First-principles data

| Compound | Symmetry | Case | Functional | Remark | Result |
|---|---|---|---|---|---|
| gaseous [LiBr]2 | - | name: lithium bromide dimer | B2GP-PLYP-D3(BJ)//ωB97X-D3(BJ) | not checked against measurements | vertical IE 9.87 eV; adiabatic ionization energy 8.92 eV; vertical electron affinity 0.12 eV; EA_ad (rearranged anion structure) 0.21 eV; vertical photodetachment energy of the anion in its rearranged form 1.46 eV |
| Pbcn GeO₂ (110) slab model (α-PbO₂ prototype, 4 cation layers, no substrate) | - | indexed on a 4.3 × 5.3 × 4.8 Å cell, bare | r²SCAN+rVV10 | not checked against measurements; the k-mesh can miss a band edge | energy from the valence band maximum to the vacuum level (average of both surfaces) 7.96 eV; depth of the conduction band minimum below the vacuum level, averaged over both faces 5.55 eV; theoretical VBM–CBM gap (counting any surface states) 2.41 eV |
| silicon | Fd3̄m | Tl replacing Si at the coherent twin interface with (111) twin plane, charge -1, relative to its site in the bulk | PBEsol on rescaled r²SCAN geometries (VASP) | not checked against measurements | E_site at d = 1.2 Å from the fault center (hexagonal layer) -0.083 eV; site energy at 2.0 Å from the fault center (cubic stacking) -0.025 eV |
| a free-standing (110) film of 6 cation layers cut from tetragonal (P42/nmc) ZrO2 | - | indexed on a 3.6 × 3.6 × 5.2 Å cell, with 2 NH3 taken up on each face per 26 Å² cell | r²SCAN+rVV10 | not checked against measurements; it may have no barrier to the lower form; sensitive to the arrangement of H; only metastable; the k-mesh can miss a band edge | energy from the valence band maximum to the vacuum level (average of both surfaces) 5.00 eV; depth of the conduction band minimum below the vacuum level, averaged over both faces 0.77 eV; theoretical VBM–CBM gap (counting any surface states) 4.23 eV |
| InGaZnO₄ with an amorphous structure | - | O atom (bonded to 2 Ga and 1 Zn; 3.63 Å from the defect) at an O vacancy holding one H (charge +1; as H on metal; the missing O was bonded to 1 In and 2 Zn; nearest metals Zn at 2.0 Å, In at 2.1 Å, Zn at 2.3 Å, Ga at 2.8 Å and Ga at 3.0 Å) | r²SCAN | such values missed their lab check; a learned potential made the glass | ¹⁷O quadrupolar coupling constant C_Q 6.18 MHz; asymmetry η_Q of the quadrupole coupling tensor 0.36 |
| surface product of Ru(tmm)(CO)₃ + O-H* → O-Ru(CO)₃(tmm·H)* on a-Al₂O₃ with 7.2 OH sites per square nanometer | - | reaction Ru(CO)3(tmm·H)* + H2 → Ru(CO)2(tmm·H)(H2)* + CO, 1.11 nm² cell, gas at 10 Pa | transition-state theory on ωB97M-V//r²SCAN+rVV10 | not checked against measurements; a higher saddle may lie on the way; a lower path may exist; one patch of a glass that a learned potential made; the ligand could probably leave far faster unaided; the precursor's own reaction is doubtful; the saddle covers only part of the step; the saddle may be that of another motion; the slab has a lower form; with estimated vibrations | log10 of the net turnover frequency in s⁻¹ at 150 °C, neglecting competing reactions -7.9; log10 of the net turnover frequency in s⁻¹ at 250 °C, neglecting competing reactions -5.2; log10 of the net turnover frequency in s⁻¹ at 350 °C, neglecting competing reactions -3.4; log10 of the net turnover frequency in s⁻¹ at 450 °C, neglecting competing reactions -2.0 |
| Si(001)-(2×1):H surface, apart from the reacting sites | - | reaction Br* + H* → HBr(g) (recombinative desorption) at neighbouring atoms of two dimers in one row (Ge-Br and Ge-H), 2.36 nm² cell | rev-vdW-DF2//r²SCAN+rVV10 | not checked against measurements | net reaction energy to the desorbed, separated products 2.42 eV |
| gas-phase ion-pair formation e⁻ + SiCl(NMe2)2 → Si(NMe2)2⁺ + Cl⁻ + e⁻ | - | - | B2GP-PLYP-D3(BJ)//ωB97X-D3(BJ) | not checked against measurements | 0 K thermochemical threshold energy 6.76 eV |
| Ti(C₂H₅)(CH₃)Cl₂* dissociation to Ti(C₂H₄)(CH₃)Cl₂* + H* on the (110) face of the γ phase of TiAl, Al-terminated | - | - | RPBE//rev-vdW-DF2 | further bonds break past the saddle | forward barrier E_a,fwd, referenced to the adsorbed reactant 0.95 eV |
| oxygen vacancy in amorphous In–Ga–Zn–O (In:Ga:Zn = 1:1:2) | - | - | r²SCAN + transition-state theory | a learned potential made the glass; not checked against measurements | σ(E_a) of the defect diffusivity across samples, q = +2, T = 100–400 °C 0.14 eV |
| reaction Ru(EtCp)2* + O* → Ru(cyclo[C(CH2CH2)CHCHCHCH])(EtCp)* + OH* on Ru(10-11) | - | - | rev-vdW-DF2 | - | d(C–H) at the transition state for the bond being cleaved 1.45 angstrom; transition-state H–O distance for the bond being formed 1.22 angstrom; imaginary frequency of the transition state (magnitude, rigid slab) 1432 cm-1; net QTAIM charge on the adsorbate in the transition state -0.96 e; ΔZPE‡ (forward) -0.17 eV |
| decomposition of an adsorbed C6 chain to adsorbed CCCCC and a carbon adatom on the (111) surface of rhodium | - | chain-C6: a chain of bare carbon atoms | r²SCAN+rVV10//rev-vdW-DF2 | the same calculation in rev-vdW-DF2 missed its lab check; the slab's lower magnetic state isn't used | forward barrier E_a,fwd, referenced to the adsorbed reactant 1.16 eV |
| reaction Ir(acac)(CO)2* + O* → Ir(CH3C(O)CC(CH3)O)(CO)2* + OH* on Ir(111) precovered with 5.0 O per nm² | - | 1.61 nm² cell, acac: acetylacetonate | harmonic transition-state theory on r²SCAN+rVV10//rev-vdW-DF2 | the same calculation in rev-vdW-DF2 missed its lab check on clean surfaces' barriers; may be too fast, as any rise to the separated fragments isn't counted | log₁₀(k_1/s⁻¹), forward step, per site with θ = 1 for each adsorbed reactant, T = 200 °C -5.4; log₁₀(k_1/s⁻¹), forward step, per site with θ = 1 for each adsorbed reactant, T = 300 °C -2.4; log₁₀(k_1/s⁻¹), forward step, per site with θ = 1 for each adsorbed reactant, T = 400 °C -0.3 |
| dication [FeCl(H₂O)₅]²⁺ in water | - | octahedral, sextet | B3LYP-D4/C-PCM with 12 explicit outer waters | - | average bond distance r(Fe–Cl) 2.292 angstrom; average Fe–OH₂ bond length 2.071 angstrom; number of H-bonds donated by the solute to the outer waters 10; number of H-bonds accepted by the solute from the outer waters 1 |
| dissociation of adsorbed SiCl₂I into adsorbed SiClI and Cl on the Co/Si-terminated CoSi(100) surface | - | - | r²SCAN+rVV10//rev-vdW-DF2 | not checked against measurements; the slab's lower magnetic state isn't used | reaction energy E_rxn, non-interacting separate adsorbates -0.14 eV |
| reaction Ru(Me-amd)* + H* → Ru* + HMe-amd* on Al-terminated RuAl(100) | - | HMe-amd: N,N'-dimethylacetamidine, Me-amd: N,N'-dimethylacetamidinate | harmonic transition-state theory on rev-vdW-DF2 | this method missed its lab check on barriers; the saddle is only one stage's, and another may be higher; a lower path, on which other bonds change too, may exist; DFT didn't follow the whole path | log₁₀(k_1/s⁻¹), forward step, per site with θ = 1 for each adsorbed reactant, T = 200 °C -0.7; log₁₀(k_1/s⁻¹), forward step, per site with θ = 1 for each adsorbed reactant, T = 300 °C 1.6; log₁₀(k_1/s⁻¹), forward step, per site with θ = 1 for each adsorbed reactant, T = 400 °C 3.2; log10 of the reverse reaction rate per site in s⁻¹ at unit coverages and 300 °C 2.9 |
| dissociative electron capture by CrI yielding Cr⁻ + I in the gas phase | - | - | r²SCAN-D4//ωB97X-D3(BJ) | not checked against measurements; includes a large, rough spin-orbit shift | 0 K thermochemical threshold energy 2.27 eV |
| V_Zn–H complex near the a-HfO₂/a-InGaZn₄O₇ interface | - | 2.2 Å into the amorphous InGaZn4O7 from interface 1 | HSE06 | one site in one model; includes a wider rearrangement of the stack; the passivant doesn't stay bonded at the defect; its depth differs with its charge; not checked against measurements | binding energy of H relative to interstitial H at 5.8 Å into the amorphous InGaZn₄O₇, positive for bound, E_F at the a-InGaZn₄O₇ CBM 0.87 eV |
| amorphous mixed oxide of indium, gallium and zinc in the atomic proportions 1:3:6 | - | Zn atom (neighbours O at 1.95, 2.00, 2.02 and 2.10 Å; nearest metal Ga at 2.61 Å; 1.98 Å from the defect) at an O vacancy (charge +1; the missing O was bonded to 1 Ga and 3 Zn; nearest metals Ga at 1.6 Å, Zn at 2.0 Å, Zn at 2.0 Å, Zn at 2.6 Å and Zn at 3.5 Å) | r²SCAN | a learned potential made the glass; this form is never the stable one in HSE06 | s-projected atomic spin population (PAW sphere) -0.002 electrons; p-orbital spin population in the atom's PAW sphere -0.001 electrons; d-orbital spin population in the atom's PAW sphere 0.004 electrons |
| gas-phase ion-pair formation e⁻ + Zn(NEtMe) → Zn⁺ + NEtMe⁻ + e⁻ | - | - | ωB97M-V//ωB97X-D3(BJ) | not checked against measurements | 0 K thermochemical threshold energy 9.21 eV |
| amorphous In-Zn oxide (In:Zn = 1:5) | - | O atom (bonded to 4 Zn; 3.11 Å from the defect) at an O vacancy (charge 0; the missing O was bonded to 1 In and 3 Zn; nearest metals Zn at 1.7 Å, Zn at 1.8 Å, Zn at 2.1 Å, In at 2.2 Å and Zn at 2.9 Å) | r²SCAN | not checked against measurements; a learned potential made the glass; it may ionize in a larger cell; with the core hole its sign may differ | initial-state contribution to the O 1s binding energy shift from the average over O atoms in the defect-free film 0.47 eV; initial-state O 1s core-level binding energy shift relative to the same atom in the defect-free structure -0.01 eV |
| breakdown of CH₃NH₂ already adsorbed on N/Ti-terminated TiN(100) into CH₃* and NH₂* | - | - | harmonic transition-state theory on rev-vdW-DF2 | this method missed its lab check on barriers | log10 of the forward rate constant in s⁻¹ at 200 °C -6.6; log10 of the forward rate constant in s⁻¹ at 300 °C -3.0; log10 of the forward rate constant in s⁻¹ at 400 °C -0.5; log10 of the reverse reaction rate per site in s⁻¹ at unit coverages and 300 °C -3.4; log10 of the reactive uptake coefficient per gas-surface collision at T = 300 °C -11.4 |
| amorphous In-Ga-Zn oxide (In:Ga:Zn = 2:1:2) | - | Ga atom (bonded to 4 O; 3.36 Å from the defect) at interstitial H (charge -1; as H on metal; nearest metals Zn at 1.5 Å, Zn at 1.9 Å, Zn at 2.3 Å, In at 2.7 Å and Zn at 3.3 Å) | r²SCAN | such values missed their lab check; a learned potential made the glass; usually not the lowest form at this charge; includes a lasting rearrangement of the glass; the sign means little, as η is near 1 | C_Q (e²qQ/h) of ⁷¹Ga -8.6 MHz; asymmetry η_Q of the quadrupole coupling tensor 0.92 |
| the aqueous half-reaction [Ge(OH)4] + 2 H⁺ + 2 e⁻ ⇌ [Ge(OH)2(H2O)] + H2O | - | - | r²SCAN-D4/SMD//B3LYP-D4 with no outer waters | the same calculation in ωB97M-V/SMD missed its lab check; the method's mean absolute error on like measurements is 0.26 V | E⁰ vs. standard hydrogen electrode -0.38 V |
| the reaction SiBr3N(CH3)2* → N(CH3)2* + SiBr3* on Si-terminated C54-TiSi2(111) | - | - | RPBE//rev-vdW-DF2 | a lower path, on which other bonds change too, may exist; only an estimate, as no saddle converged; further bonds break past the saddle | energy of the activated complex relative to the reactant in the gas phase 1.65 eV |
| conversion of adsorbed Mo(NH₂)Br to adsorbed Mo(HBr)(NH) on Mo/N-terminated β-Mo₂N(001) | - | - | r²SCAN+rVV10//rev-vdW-DF2 | the same calculation in rev-vdW-DF2 missed its lab check; the program warned about an electronic state; only an estimate, as no saddle converged | forward barrier E_a,fwd, referenced to the adsorbed reactant 2.95 eV |
| noncrystalline SiO₂ surface with 4.1 OH per 100 Å² | - | etch step (*O)2SiF2 + NH3(g) → (*O)SiF2(NH2) + *OH (NH3 breaking the Si-O back bond; once the site has reacted with 1 HF), at the Si that starts bonded to F at 1.57, F at 1.58, O at 1.59 and O at 1.61 Å, whose 1.59 Å bond breaks, 1.45 nm² cell | r²SCAN+rVV10 | one patch of a glass that a learned potential made; one site of one small amorphous model; other bonds change too; the surface is metastable, as it has a lower form | bond length d_Si–N in the product for the bond formed in the reaction 1.71 angstrom; bond length d_O–H in the product for the bond formed in the reaction 1.00 angstrom |
| aluminum substituted for indium near the interface of amorphous Al₂O₃ with the (001) face of bixbyite In₂O₃ | - | 6.6 Å into the bixbyite In2O3 from interface 1 | TASK | one site in one model; a metastable level in HSE06; the same calculation in HSE06 missed its lab check | position of the +2/+1 defect level above the bixbyite In₂O₃ valence band maximum 0.16 eV |
| clean Ge₀.₈₇₅Sn₀.₁₂₅(001)-(2×1), coherently strained to the Ge lattice constant (−1.9%) | - | reaction AsH3(g) → AsH2* + H* (dissociative adsorption) at the two atoms of one dimer (bare Ge and bare Ge), 2.56 nm² cell | transition-state theory on RPBE//r²SCAN+rVV10 | r2SCAN+rVV10 missed its lab check on barriers; one random arrangement of the alloy | log₁₀ of the rate of crossing the barrier from the gas, per free site, in s⁻¹, at p = 1 Torr and T = 300 °C -2.9; log₁₀ of the rate of crossing the barrier from the gas, per free site, in s⁻¹, at p = 1 Torr and T = 400 °C -2.1; log₁₀ of the rate of crossing the barrier from the gas, per free site, in s⁻¹, at p = 1 Torr and T = 500 °C -1.5 |
| CH₂CHCCH on the mixed aluminum/cobalt-terminated CoAl (110) surface | - | - | rev-vdW-DF2 | this method missed its lab check on binding energies | harmonic Gibbs free energy of adsorption at 10 Pa and 200 °C -1.68 eV; harmonic Gibbs free energy of adsorption at 10 Pa and 300 °C -1.37 eV; harmonic Gibbs free energy of adsorption at 10 Pa and 400 °C -1.06 eV |
| reaction CH3CH2CHC* → CH3CHCHC* + H* on Si-terminated ZrSi2(021) (axes c < a < b) | - | - | rev-vdW-DF2 | not checked against measurements | reaction energy E_rxn, non-interacting separate adsorbates -0.36 eV |
| gas-phase dissociative electron attachment e⁻ + AlH(nBu) → Al(nBu) + H⁻ | - | - | PBE0-D3(BJ)//ωB97X-D3(BJ) | not checked against measurements | 0 K thermochemical threshold energy 1.51 eV |